Calculated properties

* the gas-phase dissociation H3PO3 → PO(OH)2 + H, parent molecule: phosphonic acid: ωB97M-V//ωB97X-D3(BJ) (remark: not checked against measurements) bond dissociation energy at 0 K 3.93 eV